Simulation summary

BaCa2FeO5 (space group Immm) | PET-OMat-S (machine-learned potential) | shear modulus (Hill average) 51.14 GPa | Young's modulus (Hill average) 131.5 GPa | highest zone-centre vibration of the computed cell 590.9 cm⁻¹ | Poisson's ratio (Hill average) 0.285 | longitudinal speed of sound in a polycrystal 6.038 km/s | transverse speed of sound in a polycrystal 3.309 km/s
In4NSb2As (space group Pmm2) | HSE06 (remark: doubtful: the k-mesh, or the interpolation on it, may be too coarse) | density of states within about 0.4 eV of the Fermi level 0.087 states/eV per atom
Cd3Mg3S2Se4 (space group P-3m1, #164) | HSE06 | volume 20.8 Å³ per atom
MgZn3Se2STe (space group Cm, #8) | PET-MAD-S 1.6 (machine-learned potential) | lowest optical phonon at the zone centre (negative if imaginary) 69.78 cm⁻¹